* NbSe2, neutral point defect V_Nb in a sheet, biaxial strain ε∥ = +2.4%, cell size 36 atoms: GGA-PBEsol height difference Δz between the highest and lowest atoms 3.442 angstrom, mean radial displacement of the defect's first coordination shell (positive outward) 0.155 angstrom, maximum change in position of a host atom 0.158 angstrom
* SnO, neutral point defect V_O in a sheet, calculated in a cell of 36 atoms: GGA-PBE height difference Δz between the highest and lowest atoms 2.510 angstrom, mean radial displacement of the defect's first coordination shell (positive outward) -0.092 angstrom, maximum change in position of a host atom 0.342 angstrom